crystal & space group & case & theory & remark & result \\
\hline
corundum (alumina) & - & S$_{\mathrm{O}}$, μ$_{i}$ = μ$_{i}$(pure element) for every species & HSE06 & an unsure finite-size correction; not checked against measurements & defect formation energy ΔH$_{D}$,q (q = +5, E$_{F}$ = E$_{V}$) -2.55 eV \\
BiSbTe3 & P2/m & Ga on Sb's site, an ordered alloy, in the growth that favours it most, with chemical potentials relative to the elements of -0.88 eV for Ga and -0.26 eV for Sb & r2SCAN+rVV10 with HSE06 band edges & an unsure finite-size correction; not checked against measurements & defect formation energy ΔH$_{D}$,q (q = 0, E$_{F}$ = E$_{V}$) 0.60 eV; formation energy with the Fermi level at midgap 0.60 eV \\